intermetallic MnIr$_7$ in Fm-3m, no. 225
functional: HSE06
calculated bandgap energy: 0.00 eV

Mg2CrO4 in C2/c
functional: HSE06
calculated bandgap energy: 2.39 eV